Computed values

MoRu₃ [P-6m2, no. 187] | r2SCAN | magnetic moment: 0.00 μB/atom
NbZr (001) [P4/nmm, no. 129], slab: large | RPBE | adsorption energy of O by RPBE: -2.45 eV
GaGeO₃ [P-31m, no. 162] | r2SCAN | formation energy: -1.80 eV/atom
CaMo5O8 [P21/c], (011) surface | r2SCAN | adsorption energy of whole H2 in r2SCAN: -0.19 eV